Computed values

crystal; system; method; remark; result
nonpolar orthorhombic Pbcn polymorph of HfO₂; epitaxially strained to the (011) plane of the polar phase at +3% biaxial strain, in its own lowest-energy orientation; GGA-PBEsol; not checked against measurements; calculated band-gap energy 4.48 eV
(111) MgO/CaO superlattice in the rock-salt structure; period: 1 + 1 cation planes, stress: zero, space group: R3̄m; HSE06 on r2SCAN+rVV10 geometries; not checked against measurements; calculated band-gap energy 6.16 eV
monoclinic (P21/c) ZrO2 with Al on 3.12% of the cation sites and F on 1.56% of the anion sites; stress-free, one quasi-random Zr31AlO63F cell; r2SCAN+rVV10; not checked against measurements; calculated band-gap energy (counting any defect levels) 4.15 eV
wurtzite ZnO with 16.7% Mg on the cation sublattice; (0001)-oriented film at -1% biaxial strain, single Zn₄₀Mg₈O₄₈ special quasirandom structure; HSE06 on r2SCAN+rVV10 geometries; this method missed its lab check; calculated band-gap energy (counting any defect levels) 2.95 eV